First-principles data

threefold As with two Ga and one As neighbour, carrying a dangling bond, near the interface of Al₂O₃ on As-terminated GaAs(001), 1.2 Å into the GaAs from interface 1, the upper As-terminated (001) face of GaAs against Al2O3, total charge 0, reaction: As• + H2O → As-OH + H; LC-ωPBE + transition-state theory with a kT/h prefactor (remark: one path at one site in one model; the released atom ends up bonded, not free; not checked against measurements); base-10 logarithm of the zero-point-corrected forward rate in s⁻¹ at 125 °C 3.4; base-10 logarithm of the zero-point-corrected forward rate in s⁻¹ at 400 °C 7.5; log10 k_−1 (k_−1 in s⁻¹, reverse step, ZPE-corrected) at 125 °C -1.3; log10 k_−1 (k_−1 in s⁻¹, reverse step, ZPE-corrected) at 400 °C 4.7
C₂H₆ adsorbed on an amorphous HfO₂ surface carrying 6.7 F per nm², molecular adsorbate, areal density 0.84 nm⁻²; rev-vdW-DF2//r2SCAN+rVV10 (remark: not checked against measurements; one small patch, and a learned potential made the glass; the surface is metastable, as it has a lower form); E_slab+ads − E_slab − E_ads,free -0.37 eV
zircon (ZrSiO₄), N–F defect pair (N_O–F_O), charge +1, spin 1/2, about Cs symmetry, nucleus: O with 1 Si at 1.63 Å and 2 Zr at 2.12 to 2.30 Å, 2.78 Å from the atom with the most spin, mean of 2 alike; hybrid DFT (HSE06); isotropic ¹⁷O HFCC -10.2 MHz; ¹⁷O dipolar hyperfine coupling T (A∥ = a_iso + 2T) -4.47 MHz; oxygen-17 quadrupole coupling constant (QCC) -2.72 MHz; asymmetry parameter η 0.89; Voronoi spin population of the atom 0.025 electrons; local s-channel spin population (PAW-sphere projection) 0.001 electrons
Si₂Cl₆* → 2 SiCl₃* over Nb-covered, Si-terminated NbSi₂(101̄2) at an Nb density of 16.9 nm⁻², periodic surface cell of 1.53 square nanometres; optB88-vdW//rev-vdW-DF2 (remark: the same calculation in rev-vdW-DF2 missed its lab check on clean surfaces' barriers; the surface itself rearranges; the layer rearranges into a lower form than its reference; the layer is metastable; the clean surface's value is doubtful; only an estimate, as no saddle converged; a reactant or product has no intact minimum); TS energy shift, covered minus clean surface, gas-referenced -1.83 eV
hydroxylated β-Ga₂O₃(010) at a terminal OH coverage of 5.8 nm⁻² and a bridging OH coverage of 5.8 nm⁻², surface O atom (bonded to 2 Ga, and to Zn of the adsorbate; 2.0 Å below the adsorbate-free surface's top heavy atom) beside the adsorbed product of the step O-ZnEt* + H2O → O-Zn(OH)* + C2H6 (earlier: ZnEt2 binds at O-H and loses Et as C2H6), θ = 0.73 nm⁻²; r2SCAN+rVV10 (remark: the product may have lower forms); smallest bond length d(O–Ga) 1.78 Å; longest O–Ga bond length 1.87 Å; interatomic distance of the O-Zn bond (substrate to adsorbate) 1.89 Å
the aqueous oxidation of the Si-H bond of SiH2(SiH3)-H (a cluster model of silicon) by peracetic acid with HF, 3 further explicit waters, etchant at 1 mol/L, its parts already together, one-step oxidation; PBE0-D3(BJ)/SMD//B3LYP-D4 (remark: this method missed its lab check); ΔGRC relative to isolated reactants (T = 25 °C) 27.1 kJ mol⁻¹; GTS − G_reactants (separated reactants) for forming Si-O and H-O, breaking Si-H and O-O and transferring H, at 25 °C 124.2 kJ mol⁻¹; Gibbs free energy of the product complex relative to the separated reactants at 25 °C -392.5 kJ mol⁻¹
In1 P1, Gaᵢ migration, path: the lowest for long-range travel, charge +3; DFT (PBEsol) (remark: the same calculation in r2SCAN missed its lab check); pressure derivative of the migration barrier, dE_m/dP 9.4 Å³; dE_m/dε for in-plane biaxial strain, (001) plane (ε > 0 in tension, min. over orientations) -55 meV/%; highest slope of migration energy vs. tensile biaxial strain in the (001) plane among hop orientations 6 meV/%; (∂Em/∂ε)_min over orientations, uniaxial stress along [110], tension positive -27 meV/%; max. dE_m/dε over orientations (uniaxial stress ∥ [110], tensile ε > 0) 21 meV/%
AlN(10-10), with one NH2 on each top Al and one H on each top N, reaction N-AlCl2* + NH3 + NH3 → N-AlCl(NH2)* + NH3·HCl (co-reactant's ligand exchange; following N-H* + AlCl3 → N-AlCl2* + HCl; the grafted Al is bonded to one N and two NH2 of the surface), 0.93 nm² cell; HSE06-D3(BJ)//r2SCAN+rVV10 (remark: not checked against measurements); ΔE_coads, both molecules before reaction, negative if bound -0.96 eV
a shorted capacitor of polar (Pca21) Hf0.5Zr0.5O2 (111) between Pt(111) electrodes, 6 cation planes thick, ordered alloy, fcc Pt strained to fit the film, abrupt single-domain model, polarization counted from cubic fluorite, with Al in place of all the outermost cations and 1/2 O removed for each outermost cation at its top interface, polarized away from the top interface; r2SCAN+rVV10 (remark: the same calculation in HSE06 missed its lab check; an electrode reconstructed); EC − EF at the interface that the polarisation points away from 2.41 eV; conduction-band offset from the electrode Fermi level (P toward the interface) 2.32 eV; hole barrier Φh at the interface with negative bound polarization charge 2.13 eV; p-type Schottky barrier with polarisation pointing towards the interface 2.21 eV
pristine Mo(110), ordered monolayer of the sulfonic acid C6H6O3S (R-SO3H → RSO3* + ½ H2, R = phenyl), packing density 4.77 molecules/nm², 2 per supercell; optB88-vdW on rev-vdW-DF2 geometries (remark: not checked against measurements); average reaction energy per adsorbate (uncoated surface and gas as reference, negative = favourable) -3.15 eV
unsaturated Ga bond with As_2O back-bonds near the interface of Al₂O₃ on cation-terminated In₀.₅Ga₀.₅As(001), 0.5 Å into the In0.5Ga0.5As from interface 2, the lower cation-terminated (001) face of In0.5Ga0.5As against Al2O3, total charge 0, reaction: among the atoms of Ga-H + H′2, a step that breaks In-H and H-H and forms Ga-H, In-O and H-H; DFT (r2SCAN) (remark: one path at one site in one model; the reactants have a lower arrangement; not checked against measurements); relative energy of the initial configuration (zero: neutral passivated defect alone + gaseous H₂) 0.67 eV
CH2 adsorbed on Ir(111) precovered with 1.9 (Cp) per nm², 1.61 nm² cell; optB88-vdW//rev-vdW-DF2 (remark: the same calculation in rev-vdW-DF2 missed its lab check on clean surfaces; an adsorbed state may be short-lived; the layer has a lower arrangement that the search missed; the clean surface's cell may differ in width); change in adsorption energy relative to the clean surface (positive = weaker binding) 0.06 eV
bare Al(111), ordered monolayer of the carboxylic acid C13H26O2 (R-COOH → RCOO* + ½ H2, R = dodecyl); r2SCAN+rVV10 on rev-vdW-DF2 geometries (remark: not checked against measurements; a thicker slab binds a little more weakly; a small difference, which magnifies errors); energy change per molecule added on taking the packing density from 3.63 to 4.15 per nm² (negative if energy is released) -3.0 eV; energy change per molecule added on taking the packing density from 4.15 to 4.84 per nm² (negative if energy is released) -2.8 eV
amorphous Si2N2O with 1.7 NH2, 3.4 OH and 3.4 NH per nm², etch step (*N)(*O)2Si(OH) + H2O(g) + H2O(g) → (*O)2Si(OH)2 + *NH + H2O(g) (H2O breaking the Si-N back bond, with a second H2O as the proton's relay), at the Si that starts bonded to O at 1.62, O at 1.63, O at 1.63 and N at 1.71 Å, whose 1.71 Å bond breaks, 1.18 nm² cell; r2SCAN+rVV10 (remark: one patch of a glass that a learned potential made; one site of one small amorphous model; the surface is metastable, as it has a lower form); change in zero-point energy from the adsorbed reactant to the transition state -0.10 eV; change in zero-point energy from the separated reactants to the transition state 0.13 eV; change in zero-point energy on co-adsorption of the two molecules before they react 0.22 eV
non-crystalline In–Ga–Zn oxide with [In]:[Ga]:[Zn] = 2:1:1, O atom (of a hydroxyl; neighbours Zn at 2.00 Å (which has 5 O), In at 2.18 Å (6 O), In at 2.25 Å (6 O); H at 1.007 Å; 1.01 Å from the defect) at interstitial H (charge +1; as a hydroxyl; nearest metals Ga at 2.4 Å, In at 2.5 Å, Zn at 2.6 Å, In at 2.6 Å and Zn at 3.0 Å), 1 eV smearing, energy calibration from the experimental ZnO peak position; r2SCAN with half a core hole (remark: such values missed their lab check; a learned potential made the glass); rising-edge energy at 0.25 Mb in the O K-edge absorption spectrum 533.45 eV; O K-edge XAS intensity-weighted average energy (IWAE, 528–548 eV) 540.23 eV; O K-edge XANES peak energy (peak 1 of 2) 540.8 eV; photon energy of O K-edge absorption peak 2 of 2 547.3 eV
B2 Zr1 (P6/mmm), Naᵢ migration; DFT (r2SCAN); QTAIM charge of Na in the ground-state configuration 0.67 e; magnetic moment of Na in the lowest-energy state 0 Bohr magnetons; relaxation volume Ω_rel of the lowest-energy state 16.5 Å³; minimum Na-B distance in the ground state 2.07 Å; minimum Na-Zr distance in the ground state 2.15 Å
wurtzite GaN alloyed with Sr and Sn at 8.33% and 8.33% of the cation sites, respectively, fully relaxed, single Ga₄₀Sr₄Sn₄N₄₈ SQS; DFT (LDA) (remark: the same calculation in r2SCAN+rVV10 missed its lab check); optical dielectric constant normal to the c-axis 6.25; high-frequency relative permittivity ε∞ along c 6.43
a-InGaO (In:Ga = 1:1), O atom (bonded to 2 In and 1 Ga; 3.82 Å from the defect) at interstitial H (charge -1; as a hydroxyl; nearest metals Ga at 2.4 Å, In at 2.7 Å, In at 2.8 Å, Ga at 3.0 Å and Ga at 3.1 Å); HSE06 on r2SCAN geometries (remark: such values missed their lab check; a learned potential made the glass; it may ionize in a larger cell; metals trap two of the electrons, and in HSE06 such forms are almost never as stable as charge +1); C_Q(¹⁷O) 5.05 MHz
a-InGaO (In:Ga = 3:1), O atom (neighbours Ga at 1.85 Å (which has 5 O), In at 2.05 Å (5 O), In at 2.12 Å (5 O); 2.39 Å from the defect) at an O vacancy (charge +2; the missing O was bonded to 3 In and 1 Ga; nearest metals In at 2.2 Å, Ga at 2.2 Å, In at 2.3 Å, In at 2.5 Å and In at 3.3 Å); LAK with a full core hole on r2SCAN geometries (remark: such values missed their lab check; a learned potential made the glass; the structure isn't a minimum in HSE06); O K-edge absorption onset shift relative to the same atom without the defect -0.48 eV; O K-edge NEXAFS centroid shift referenced to the same atom without the defect -0.01 eV
Al1 In1 P2 (P4̄m2), Rh replacing Al, dopant-favourable growth limit, (Δμ_Rh, Δμ_Al) = (-1.3, -1.03) eV with respect to the elements; r2SCAN with HSE06 band edges (remark: the defect may not keep this charge in a larger cell; not checked against measurements); E_form at the VBM (q = +3) 2.52 eV
Pd2 Si1 (P6̄2m), Ru diffusion via vacancies, substitutional on the Pd site, paired with V_Pd; PBEsol on r2SCAN geometries (remark: not checked against measurements; activation energies built on it missed their lab check); Em along [001] 1.53 eV; upper bound on the migration barrier for three-dimensional diffusion 1.93 eV; highest saddle-point energy for solute jumps, relative to the most stable solute–vacancy pair 1.53 eV
ceria (CeO₂), interstitial Au atom, under the most favourable growth conditions for the dopant, Δμ_Au = 0 eV relative to the elemental phase; r2SCAN with HSE06 band edges (remark: a lower state may be missing; the defect may not keep this charge in a larger cell; not checked against measurements); E_form at the VBM (q = -1) 9.85 eV
a bilayer of α-In2Se3-type Al2Te3 (fourfold side down) sliding from AbBcA BaAcB to AbBcA CbBaC stacking, sites lettered from the bottom, anions in capitals; optB86b-vdW (remark: not checked against measurements; rough, as the gap is nearly or fully closed); change in electrostatic potential difference across the slab (vacuum above minus vacuum below) 23.0 mV; 2D ferroelectric polarization (half the magnitude of the out-of-plane dipole change per area on switching) 0.102 pC/m
H₃O⁺-mediated In–As bond hydrolysis in InCl₂(H₂O)–AsH₂ (InAs cluster model) in aqueous solution, 3 extra explicit H2O, [etchant] = 1 M, hydrolysis pathway; ωB97M-V/SMD//B3LYP-D4 (remark: this method missed its lab check; includes the metal's uptake of water; the metal may hold too few waters); ΔG‡(TS1) vs. separated reactants, 2 H transfers, 25 °C 72.0 kJ mol⁻¹
the gas-phase ligand exchange TaH2Br3 + BH3 → TaH3Br2 + BH2Br; collision-limit rate theory on ωB97M-V//ωB97X-D3(BJ) (remark: not checked against measurements; no saddle was found, and the real rate may be far lower; the pair may be trapped as a complex); upper bound on log10(reaction probability per collision) at 100 °C (high-pressure limit) -7.1; upper bound on log10(reaction probability per collision) at 200 °C (high-pressure limit) -5.3; upper bound on log10(reaction probability per collision) at 300 °C (high-pressure limit) -4.1; upper bound on log10(reaction probability per collision) at 400 °C (high-pressure limit) -3.3
a free-standing (01-12) film of 8 cation layers cut from α (corundum, R-3c) Al2O3, indexed on a 4.8 × 4.8 × 13.0 Å cell, with 1 × (O replaced by 2 Cl) on each face per 24 Å² cell; one-shot HSE06 on r2SCAN+rVV10 orbitals and geometries (remark: not checked against measurements; the k-mesh can miss a band edge); IP (average of both sides) 8.71 eV; EA (average of both surfaces) 2.67 eV; computed band gap (counting any surface states) 6.05 eV
aqueous SiH₂(GeH₃)-GeH₃ + HF₂⁻ reaction (Si–Ge cleavage, SiGe cluster model), plus 4 explicit H2O, etchant conc. 1 M, proceeding associatively; ωB97M-V/C-PCM//B3LYP-D4 (remark: this method missed its lab check; ωB97M-V's barriers for Ge and SiGe are far above those from measured etch rates); free energy of activation ΔG_act (25 °C, max. rise from reactants or any prior minimum) 83.2 kJ mol⁻¹; log10 of the Eyring rate constant per bond (s⁻¹) at 25 °C and 1 M etchant -1.8
Zr(C2H5)CpCl2 adsorbed on Al-terminated D023-ZrAl3(110); r2SCAN+rVV10//rev-vdW-DF2 (remark: the same calculation in rev-vdW-DF2 missed its lab check; a bond is so stretched that an adsorbate may be little more than its pieces); ΔE_form (ref. Zr(s), CH₄(g), HCl(g), H₂(g)) 1.99 eV
C diffusion along the coincidence interface of Mo(110) with β-Si3N4(0001), matched at 15:2 surface cells, rotated by 19.5°, Si3N4 strained by 3.6% and 1.5%; RPBE (remark: the same calculation in r2SCAN missed its lab check; an idealized interface; some host atoms leave their sites in the lowest form); ΔE(C_i) relative to the most stable C state there 0.00 eV
Si monovacancy near the interface between Si₃N₄ and Si(111), d = 4.6 Å into Si from interface 1, 4 bonded Si neighbours; hybrid DFT (HSE06) (remark: one site in one model; one charge is only metastable; a nearby site is lower; a lower state of another sort isn't counted; not converged with the cell's size; this method missed its lab check); vertical (Franck–Condon) transition level from charge state -1 to -2, above EV of Si 1.47 eV; E(q = -2, geometry of q = -1) − E(q = -2, relaxed geometry) 0.18 eV; vertical (Franck–Condon) transition level from charge state -2 to -1, above EV of Si 0.94 eV; E(q = -1, geometry of q = -2) − E(q = -1, relaxed geometry) 0.35 eV; total mass-weighted displacement, -1/-2 4.2 amu^½ Å
a-HfO₂/a-In₃GaZn₂O₈ stack, Hf atom (bonded to 7 O at 2.03 to 2.30 Å; bonded to the added O; 3.2 Å into the amorphous HfO2 from the interface) at interstitial O (charge -2; 2.7 Å into the amorphous HfO2 from the interface) in a stack; HSE06 ΔSCF (remark: atoms' shifts narrowly missed their lab check; one small model of the interface; includes a wider rearrangement of the stack; atoms move off their sites; the frozen core made Hf's shifts 21% too large in test molecules); ΔBE (Hf 4f, same atom, with defect minus without) -0.70 eV
splitting of surface-bound CH₃CH₂CH₃ into surface-bound CH₃CHCH₃ and one hydrogen adatom on the nickel/silicon-terminated (010) face of NiSi (b the shortest axis, c the longest); harmonic transition-state theory on rev-vdW-DF2 (remark: this method missed its lab check on barriers); log10(kf/s⁻¹) at 200 °C 0.7; log10(kf/s⁻¹) at 300 °C 2.6; log10(kf/s⁻¹) at 400 °C 4.0; log10 of the reverse rate coefficient in s⁻¹ per surface site at 300 °C, for unit coverages of the reacting species -1.3; log10 of the reactive uptake coefficient per gas-surface collision at T = 300 °C -9.9